First-principles data

r2SCAN+SOC predicts that tin on the indium site (next to 2 Sb and 4 Se) in tetragonal In2SbSe (space group P4/mmm, #123) (on 1 of 16 sublattice sites) (remark: doubtful: it includes the strain energy of another functional's geometry) has a substitution energy of 0.33 eV. MACE-MPA-0 (machine-learned potential) gives cobalt on the copper site in tetragonal Al2CuNb (space group P4/mmm, #123) (on 1 of 8 sublattice sites) a substitution energy of 0.22 eV. WC predicts that Ca substituting for K in K2H2FeOF5 (space group C2/c) (1 in 8) (remark: doubtful: it includes the strain energy of another functional's geometry) has a substitution energy of -2.86 eV. DFT-r2SCAN gives bismuth on the aluminum site (site 2 of 2) in D022 Al3Ti (on 1 of 27 sublattice sites) a substitution energy of 1.47 eV. DFT-r2SCAN predicts that Ga substituting for Pt in PtNi3 (space group Cmmm) (1 in 8) has a substitution energy of -0.69 eV. DFT-HSE06 predicts that cobalt on the iridium site (8-fold site) in tetragonal Al4Ir2NiPt (space group P4mm, #99) (on 1 of 8 sublattice sites) has a substitution energy of 1.48 eV. r2SCAN+rVV10 predicts that beryllium on the manganese site in orthorhombic BMn (space group Cmcm, #63) (on 1 of 12 sublattice sites) has a substitution energy of 1.59 eV. DFT-PBEsol gives In substituting for Cd (site 3 of 4) in Cd2SeTe (space group Cm) (1 in 16) a substitution energy of 0.74 eV. DFT-HSE06 gives aluminum on the carbon site in hexagonal Ba3C3N3Rh (space group P63/m, #176) (on 1 of 12 sublattice sites) (remark: doubtful: it includes the strain energy of another functional's geometry) a substitution energy of 1.64 eV. MACE-MPA-0 (machine-learned potential) gives Ta substituting for Pd in pyrite-type PdN2 (space group Pa-3) (1 in 16) a substitution energy of -1.50 eV. DFT-PBEsol gives indium on the titanium site (7-fold site) in monoclinic B4Ti3 (space group C2/m, #12) (on 1 of 15 sublattice sites) a substitution energy of 3.57 eV. TM gives magnesium on the indium site in tetragonal In2LaPd9 (space group P4/mmm, #123) (on 1 of 4 sublattice sites) (remark: doubtful: it includes the strain energy of another functional's geometry) a substitution energy of 0.31 eV. rev-vdW-DF2 predicts that rhodium on the iridium site in tetragonal IrMg4Zn (space group I4/m, #87) (on 1 of 10 sublattice sites) (remark: doubtful: it includes the strain energy of another functional's geometry) has a substitution energy of -0.07 eV. AM05 gives platinum on the gold site (3-fold site) in monoclinic Al2Au4Sr3 (space group C2/m, #12) (on 1 of 12 sublattice sites) (remark: doubtful: it includes the strain energy of another functional's geometry) a substitution energy of -0.49 eV. DFT-HSE06 predicts that Ca substituting for Y in Y3Ge5 (space group P-62c) (1 in 12) (remark: doubtful: it includes the strain energy of another functional's geometry) has a substitution energy of 1.06 eV. DFT-PBEsol predicts that Pb substituting for Cu in Cu2HgSnS4 (space group I-42m) (1 in 8) has a substitution energy of 1.25 eV. r2SCAN+rVV10 predicts that bismuth on the sulfur site (site 2 of 2) in trigonal Ga3SSe2 (space group P3m1, #156) (on 1 of 6 sublattice sites) has a substitution energy of 2.67 eV. DFT-HSE06 gives Ga substituting for Si (5-fold site) in La2VIr4Si3 (space group P-4m2) (1 in 9) (remark: doubtful) a substitution energy of 0.95 eV. SevenNet-0 (machine-learned potential) predicts that tin on the silicon site in orthorhombic O4SiSr2 (space group Fddd, #70) (on 1 of 6 sublattice sites) has a substitution energy of 4.90 eV. DFT-PBEsol gives bromine on the selenium site (site 1 of 7) in a sheet of Ga6In2SSe7 (on 1 of 14 sublattice sites) a substitution energy of 0.98 eV. DFT-HSE06 gives selenium on the oxygen site (site 2 of 3) in monoclinic O6Sn5 (space group P21/c, #14) (on 1 of 24 sublattice sites) (remark: doubtful: it includes the strain energy of another functional's geometry) a substitution energy of 2.99 eV. DFT-PBEsol predicts that cadmium on the aluminum site (10-fold site) in orthorhombic Al2Pd (space group Pnma, #62) (on 1 of 16 sublattice sites) has a substitution energy of 0.40 eV. BEEF-vdW predicts that barium on the strontium site (next to 4 Ag and 3 Ga) in orthorhombic AgGaSr2 (space group Amm2, #38) (on 1 of 12 sublattice sites) (remark: doubtful: it includes the strain energy of another functional's geometry) has a substitution energy of 0.09 eV. DFT-PBEsol predicts that yttrium on the molybdenum site (site 2 of 2) in beta′-MoO3 (space group P21/c, #14) (on 1 of 8 sublattice sites) has a substitution energy of 2.43 eV. vdW-DF3-opt2 predicts that zirconium on the palladium site (site 3 of 3) in tetragonal PdS (on 1 of 16 sublattice sites) (remark: doubtful: it includes the strain energy of another functional's geometry) has a substitution energy of -2.31 eV. r2SCAN+SOC gives gallium on the scandium site in NaCl-type SSc (on 1 of 16 sublattice sites) (remark: doubtful: it includes the strain energy of another functional's geometry) a substitution energy of 3.22 eV. AM05 gives lithium on the copper site in chalcopyrite CuGaS2 (on 1 of 10 sublattice sites) (remark: doubtful: it includes the strain energy of another functional's geometry) a substitution energy of -1.82 eV. DFT-r2SCAN gives Ga substituting for Ge in CaGeO3 perovskite (space group Pnma) (1 in 8) a substitution energy of 1.28 eV. DFT-PBEsol predicts that sulfur on the selenium site (site 2 of 2) in triclinic Sb2Se3Sn6Te (space group P-1, #2) (on 1 of 9 sublattice sites) (remark: doubtful) has a substitution energy of 0.07 eV. LAK gives P substituting for Ge in Mg8SiGe3 (space group Pm-3m) (1 in 6) (remark: doubtful: it includes the strain energy of another functional's geometry) a substitution energy of -0.34 eV. DFT-PBEsol gives Re substituting for Bi in GeBi2Te4 (space group R-3m) (1 in 8) (remark: doubtful: it includes the strain energy of another functional's geometry) a substitution energy of 3.05 eV. DFT (LDA) predicts that Bi substituting for Ge (site 2 of 2) in MgSnGe2O6 (space group R3) (1 in 8) (remark: doubtful: it includes the strain energy of another functional's geometry) has a substitution energy of 2.57 eV.